DFT results

Within r²SCAN, CaNiGa5 (#123) is found to have a colour CIELAB (L*) of 86, a colour CIELAB (a*) of -2, a colour CIELAB (b*) of 1 and a colour CIELAB (C*) of 2.
Within r²SCAN, SrPtZn2Al (#44) is found to have a colour CIELAB (L*) of 88, a colour CIELAB (a*) of -1, a colour CIELAB (b*) of 6 and a colour CIELAB (C*) of 6.
Within r²SCAN, CaIrPtGe2 (P4/nmm) is found to have a colour CIELAB (L*) of 79, a colour CIELAB (a*) of -1, a colour CIELAB (b*) of 5 and a colour CIELAB (C*) of 5.
Y2Cu2SnGe (#156) was studied in r²SCAN, where its colour CIELAB (L*) equals 81, its colour CIELAB (a*) equals -1, its colour CIELAB (b*) equals 9 and its colour CIELAB (C*) equals 9.
Within r²SCAN, SrAu2InGa (I-4m2) is found to have a colour CIELAB (L*) of 87, a colour CIELAB (a*) of -3, a colour CIELAB (b*) of 10 and a colour CIELAB (C*) of 10.
Co2Pt3Cu (#123) was studied in r²SCAN, where its colour CIELAB (L*) equals 85, its colour CIELAB (a*) equals 0.00, its colour CIELAB (b*) equals 2 and its colour CIELAB (C*) equals 2.
Ho3Os (#62) was studied in r²SCAN, where its colour CIELAB (L*) equals 77, its colour CIELAB (a*) equals 0.00, its colour CIELAB (b*) equals 0.00 and its colour CIELAB (C*) equals 0.00.
Within r2SCAN+rVV10, AgAuSn2Te4 (#10) is found to have a colour CIELAB (L*) of 79, a colour CIELAB (a*) of -1, a colour CIELAB (b*) of -9 and a colour CIELAB (C*) of 9.
Within r²SCAN, Ta2Co3Ga (#194) is found to have a colour CIELAB (L*) of 79, a colour CIELAB (a*) of 2, a colour CIELAB (b*) of 0.00 and a colour CIELAB (C*) of 2.
ScZrCoRu (#99) was studied in r²SCAN, where its colour CIELAB (L*) equals 75, its colour CIELAB (a*) equals 0.00, its colour CIELAB (b*) equals -3 and its colour CIELAB (C*) equals 3.
Within r²SCAN, Ba2InSn6 (P-3m1) is found to have a colour CIELAB (L*) of 82, a colour CIELAB (a*) of 0.00, a colour CIELAB (b*) of 1 and a colour CIELAB (C*) of 1.
Sr2PtAl (#160) was studied in r2SCAN+rVV10, where its colour CIELAB (L*) equals 77, its colour CIELAB (a*) equals 3, its colour CIELAB (b*) equals 1 and its colour CIELAB (C*) equals 3.
Within r²SCAN, UMoC2 (#62) is found to have a colour CIELAB (L*) of 75, a colour CIELAB (a*) of 2, a colour CIELAB (b*) of 1 and a colour CIELAB (C*) of 2.
Ba2Pd6AlGe (#12) was studied in r²SCAN, where its colour CIELAB (L*) equals 77, its colour CIELAB (a*) equals -1, its colour CIELAB (b*) equals -3 and its colour CIELAB (C*) equals 3.
Ca3Cu2Zn2Si4 (#71) was studied in r²SCAN, where its colour CIELAB (L*) equals 68, its colour CIELAB (a*) equals 7, its colour CIELAB (b*) equals -6 and its colour CIELAB (C*) equals 9.
Within r²SCAN, Sr2Cu3Si (#25) is found to have a colour CIELAB (L*) of 80, a colour CIELAB (a*) of -2, a colour CIELAB (b*) of 5 and a colour CIELAB (C*) of 6.
La3Pd4Ga2 (#12) was studied in r²SCAN, where its colour CIELAB (L*) equals 74, its colour CIELAB (a*) equals 5, its colour CIELAB (b*) equals 4 and its colour CIELAB (C*) equals 6.
CuMnSe2 (#115) was studied in r²SCAN, where its colour CIELAB (L*) equals 44, its colour CIELAB (a*) equals -7, its colour CIELAB (b*) equals -22 and its colour CIELAB (C*) equals 23.
Within r²SCAN, TiNb2Ge6 (C222) is found to have a colour CIELAB (L*) of 80, a colour CIELAB (a*) of 0.00, a colour CIELAB (b*) of 1 and a colour CIELAB (C*) of 1.
Zr2RhGa2 (#12) was studied in r²SCAN, where its colour CIELAB (L*) equals 75, its colour CIELAB (a*) equals 1, its colour CIELAB (b*) equals 2 and its colour CIELAB (C*) equals 2.
ScPd2Pt5 (#139) was studied in r²SCAN, where its colour CIELAB (L*) equals 86, its colour CIELAB (a*) equals -1, its colour CIELAB (b*) equals 4 and its colour CIELAB (C*) equals 4.
Within r²SCAN, Y2Ir2Ga (Immm) is found to have a colour CIELAB (L*) of 71, a colour CIELAB (a*) of 6, a colour CIELAB (b*) of 0.00 and a colour CIELAB (C*) of 6.
FeIr (#221) was studied in r²SCAN, where its colour CIELAB (L*) equals 85, its colour CIELAB (a*) equals -5, its colour CIELAB (b*) equals 1 and its colour CIELAB (C*) equals 5.
Ca3Ni6PtB2 (#166) was studied in r²SCAN, where its colour CIELAB (L*) equals 79, its colour CIELAB (a*) equals 1, its colour CIELAB (b*) equals 4 and its colour CIELAB (C*) equals 5.
Within r²SCAN, hexagonal Laves phase LaOs2 is found to have a colour CIELAB (L*) of 83, a colour CIELAB (a*) of 1, a colour CIELAB (b*) of 4 and a colour CIELAB (C*) of 4.
LaYMg6 (#187) was studied in r²SCAN, where its colour CIELAB (L*) equals 85, its colour CIELAB (a*) equals -4, its colour CIELAB (b*) equals 6 and its colour CIELAB (C*) equals 7.
Within r²SCAN, Sc2PdSi (Amm2) is found to have a colour CIELAB (L*) of 77, a colour CIELAB (a*) of -2, a colour CIELAB (b*) of 5 and a colour CIELAB (C*) of 6.
Within r²SCAN, ZrNi4Au (F-43m) is found to have a colour CIELAB (L*) of 82, a colour CIELAB (a*) of 1, a colour CIELAB (b*) of 13 and a colour CIELAB (C*) of 13.
Within r2SCAN+rVV10, Ba2Bi3 (#127) is found to have a colour CIELAB (L*) of 72, a colour CIELAB (a*) of 6, a colour CIELAB (b*) of 1 and a colour CIELAB (C*) of 6.
Within r²SCAN, NiPdAuIn (#47) is found to have a colour CIELAB (L*) of 83, a colour CIELAB (a*) of 0.00, a colour CIELAB (b*) of 3 and a colour CIELAB (C*) of 3.
V2NiRh5 (#139) was studied in r²SCAN, where its colour CIELAB (L*) equals 89, its colour CIELAB (a*) equals -1, its colour CIELAB (b*) equals 1 and its colour CIELAB (C*) equals 1.
Within r²SCAN, Ba2Au3ZnGa4 (P-4m2) is found to have a colour CIELAB (L*) of 84, a colour CIELAB (a*) of -1, a colour CIELAB (b*) of 5 and a colour CIELAB (C*) of 5.